Calculated properties

[DFT-LDA] HfSTe in Pm, #6, 2D slab, 2-layer slab: calculated band gap = 0.00 eV
[HISS+SOC] SrLaCuSe3(010) surface in P2_1/m, #11, slab thickness = 4.1 Å: calculated band gap = 3.16 eV
[HSE06 hybrid DFT] ZrTa2WC4(100) surface in I-4m2, #119, slab thickness = 6.7 Å: calculated band gap = 0.00 eV
[GGA-PBEsol] MoGaO4 in I4_1/a, #88: calculated band gap = 0.21 eV
[mBEEF] Hf2CuGa in Fm-3m, #225: calculated band gap = 0.00 eV
[HSE06 hybrid DFT] ZrGe in Pnma, (110) surface, 3.4 Å film: calculated band gap = 0.00 eV; vs expt.: bulk ZrGe (Pnma): band gap = 0 eV (metallic, no gap)
[GGA-PBEsol] LaIrSbO6(11-20) surface in P312, #149, slab thickness = 10.6 Å: calculated band gap = 0.00 eV
[HISS] Sc3C(11-20) surface in R-3m, #166, slab thickness = 6.5 Å: calculated band gap = 0.00 eV
[GGA-PBEsol] CsSnF2Br(010) surface in Cm, #8, slab thickness = 3.6 Å: calculated band gap = 3.08 eV
[HSE06 hybrid DFT] Sc2SbSe(100) surface in Pnma, #62, slab thickness = 6.8 Å: calculated band gap = 0.00 eV
[HSE03] Mg3La4Co2(110) surface in P2/m, #10, slab thickness = 13.2 Å: calculated band gap = 0.00 eV
[r2SCAN meta-GGA] SnGe2Si2 in C2/m, (110) surface, 8.0 Å film, hydrogen-capped: calculated band gap = 1.76 eV
[HISS] GaS2 in P-1, #2, 2D slab, 2-layer slab: calculated band gap = 2.69 eV
[HSE06 hybrid DFT] scheelite-type LiBiF4(001) surface, slab thickness = 5.6 Å: calculated band gap = 5.87 eV
[HSE06+D3] HfTiSnS6 in Cm, #8 (remark: doubtful: the k-points may have missed a band edge, or a crossing of bands): calculated band gap = 1.53 eV
[HSE06 hybrid DFT] In3Ga2P2As3(010) surface in Cm, #8, slab thickness = 4.1 Å: calculated band gap = 2.35 eV
[HSE06 hybrid DFT] Au6Ag2Ge in Cmmm, #65: calculated band gap = 0.00 eV
[r2SCAN-L] Co2PtSi2 in P4/mbm: calculated band gap = 0.00 eV
[rev-vdW-DF2] Ba4Ca5Se3Te6 in C2: calculated band gap = 1.48 eV
[r2SCAN meta-GGA] Zr3TiCu2Au6 in I4mm, #107: calculated band gap = 0.00 eV
[TASK] Ca2MgO3(11-20) surface in P-3m1, #164, slab thickness = 6.5 Å (remark: doubtful): calculated band gap = 3.56 eV
[HISS] Pt4Ag, (101) slab, t_film ≈ 10 Å, surface ∥ parent {531}_cubic, outermost Pt → Rh: calculated band gap = 0.00 eV
[r2SCAN+SOC] Y4ZnAl3(110) surface in P4/mmm, #123, slab thickness = 12.4 Å: calculated band gap = 0.00 eV
[WC] Y5CuIn4(110) surface in P4/mmm, #123, slab thickness = 9.9 Å: calculated band gap = 0.00 eV
[HISS] SrCaO4(010) surface in C2/m, #12, slab thickness = 4.7 Å: calculated band gap = 4.49 eV
[HSE06 hybrid DFT] SrScCuTe3 in Cmcm, (110) surface, 8.0 Å film: calculated band gap = 1.84 eV
[HSE06 hybrid DFT] Rb2InGaAs2O in Cm, #8: calculated band gap = 1.68 eV
[evGW0@r2SCAN] Rb2GeClIBr2 in Immm, #71: calculated band gap = 1.88 eV
[HSE06@PBE] Sn2SSe in Pmc2_1, #26, 2D slab, 2-layer slab: calculated band gap = 1.27 eV
[HSE06 hybrid DFT] BaTiH4(11-20) surface in R-3m, #166, slab thickness = 5.2 Å (remark: doubtful): calculated band gap = 0.20 eV
[HSE06 hybrid DFT] SrPd2In(10-10) surface in P6_3/mmc, #194, slab thickness = 7.9 Å: calculated band gap = 0.00 eV
[HSEsol] HfTe2Se in Pm, #6: calculated band gap = 0.00 eV